Simulation summary

Ge2SSe (Cm), neutral Ge vacancy (site 7 of 8), 48-atom cell; PBEsol; mean radial displacement of the defect's first coordination shell (positive outward): 0.039 Å; greatest distance moved by any host atom: 0.128 Å
rhombohedral TiBaH₄ (#166), V_H (q = 0) center (9-fold site), 42-atom supercell; r2SCAN (remark: doubtful: the cells may differ in a second way, such as a distortion that only some of them made, so their differences needn't come from the stated change); mean radial displacement of the defect's first coordination shell (positive outward): 0.143 Å; greatest distance moved by any host atom: 0.600 Å
orthorhombic NbHf₃CN₂ (#44), V_Hf (q = 0) center (site 2 of 3), 35-atom supercell; r2SCAN; mean radial displacement of the defect's first coordination shell (positive outward): 0.046 Å; greatest distance moved by any host atom: 0.082 Å
Ni5Ge2 (Cccm), neutral Ge vacancy, 28-atom cell; r2SCAN; mean radial displacement of the defect's first coordination shell (positive outward): -0.031 Å; greatest distance moved by any host atom: 0.215 Å
tetragonal Cu₅Rh₄ (#139), Cu_Rh (q = 0) center, 27-atom supercell; r2SCAN; mean radial displacement of the defect's first coordination shell (positive outward): -0.015 Å; greatest distance moved by any host atom: 0.064 Å
Pb2SnSeTe2 (P1), neutral Te vacancy (site 2 of 4), 24-atom cell; PBEsol; mean radial displacement of the defect's first coordination shell (positive outward): -0.118 Å; greatest distance moved by any host atom: 0.253 Å
In2AlPSb2 (Cm), neutral Sb vacancy (site 1 of 4), 36-atom cell; r2SCAN; mean radial displacement of the defect's first coordination shell (positive outward): -0.529 Å; greatest distance moved by any host atom: 1.054 Å
tetragonal Ru₃VSi₂ (#123), Ru_Si (q = 0) center, 24-atom supercell; r2SCAN (remark: doubtful); mean radial displacement of the defect's first coordination shell (positive outward): 0.072 Å; greatest distance moved by any host atom: 0.115 Å
monoclinic Sn₂Pt₇Ba₃ (#12), V_Pt (q = 0) center (6-fold site), 36-atom supercell; r2SCAN; mean radial displacement of the defect's first coordination shell (positive outward): 0.027 Å; greatest distance moved by any host atom: 0.059 Å
Ba2ScPd4Sn3 (P-4m2), neutral Sn vacancy (4-fold site), 30-atom cell; r2SCAN; mean radial displacement of the defect's first coordination shell (positive outward): 0.059 Å; greatest distance moved by any host atom: 0.060 Å
cubic InSc₂Mg (#225), V_Mg (q = 0) center, 32-atom supercell; r2SCAN; mean radial displacement of the defect's first coordination shell (positive outward): -0.108 Å; greatest distance moved by any host atom: 0.108 Å
PtSeTe (P21/m), neutral Pt-on-Te antisite, 24-atom cell; PBEsol; mean radial displacement of the defect's first coordination shell (positive outward): -0.096 Å; greatest distance moved by any host atom: 0.540 Å
tetragonal Ga₃PtRu₂ (#123), V_Pt (q = 0) center, 24-atom supercell; r2SCAN; mean radial displacement of the defect's first coordination shell (positive outward): -0.018 Å; greatest distance moved by any host atom: 0.037 Å
Ag14GaSn (Amm2), neutral Ag vacancy (site 5 of 7), 32-atom cell; r2SCAN; mean radial displacement of the defect's first coordination shell (positive outward): -0.031 Å; greatest distance moved by any host atom: 0.060 Å
cubic InAgScY (#216), Ag_In (q = 0) center, 32-atom supercell; r2SCAN; mean radial displacement of the defect's first coordination shell (positive outward): -0.070 Å; greatest distance moved by any host atom: 0.078 Å
trigonal Cs₃H₂F (#164), V_F (q = 0) center, 24-atom supercell; r2SCAN; mean radial displacement of the defect's first coordination shell (positive outward): 0.157 Å; greatest distance moved by any host atom: 0.157 Å